Calculated properties

Q: What does harmonic transition-state theory on RPBE//rev-vdW-DF2 give for the surface reaction cyclo[CCCH(O)CHCH](ads) → cyclo[CCCCH(O)CH](ads) + H(ads) on Ru(10-15)?
A: The log₁₀ of the forward rate constant kf (s⁻¹) at 200 °C is 6.0, the log₁₀ of the forward rate constant kf (s⁻¹) at 300 °C is 7.3, the log₁₀ of the forward rate constant kf (s⁻¹) at 400 °C is 8.2 and the base-10 logarithm of the per-site reverse rate constant in s⁻¹ at 300 °C and unit coverages is 6.8.

Task: estimate the harmonic transition-state theory on optB88-vdW//rev-vdW-DF2 result for the reaction Mo((CH3)3CN)2(N(CH3)2)2* → Mo(CH3C(CH2)(CH3)N)((CH3)3CN)(N(CH3)2)2* + H* on Mo(110) precovered with 2.3 (CH3)3CN per nm² (1.75 nm² cell) (remark: the same calculation in rev-vdW-DF2 missed its lab check on clean surfaces' barriers; may be too fast, as any rise to the separated fragments isn't counted).
Answer: log₁₀ of the forward rate constant kf (s⁻¹) at 200 °C 7.7, log₁₀ of the forward rate constant kf (s⁻¹) at 300 °C 8.7, log₁₀ of the forward rate constant kf (s⁻¹) at 400 °C 9.3 and log10(sr) at 300 °C, with sr the reactive sticking coefficient without blocking by the layer -0.6